When Al6AgAuHf4 [C2/m] (+2% biaxial strain in the (001) plane) is calculated with PBEsol, the a-axis length is 9.174 Å, the b-axis length is 5.393 Å, the cell parameter along the c axis is 9.089 Å, the mass per unit volume is 9.314 g/cm^3, the ⟨dNN⟩ is 2.766 Å and the shortest Ag–X distance (X in the first shell) is 2.597 Å.